{"compound": "Si(100)-(2×1), with one NH2 and one H on each dimer, and every NH2 on the same side of the row", "system": "reaction N-H* + InMe3 → N-InMe2* + CH4 (first ligand exchange), 1.18 nm² cell", "method": "transition-state theory on rev-vdW-DF2//r2SCAN+rVV10", "remark": "r2SCAN+rVV10 missed its lab check on barriers", "base-10 logarithm of the rate constant (s⁻¹) at 100 °C, with the adsorbed state as the initial state": 1.4, "base-10 logarithm of the rate constant (s⁻¹) at 200 °C, with the adsorbed state as the initial state": 3.8, "base-10 logarithm of the rate constant (s⁻¹) at 300 °C, with the adsorbed state as the initial state": 5.4, "base-10 logarithm of the rate constant (s⁻¹) at 400 °C, with the adsorbed state as the initial state": 6.5}